Simulation summary

Q: What does GGA-PBEsol give for Nb6O13 [C2/m, #12]?
A: The net spin moment is 0.00 μB/atom.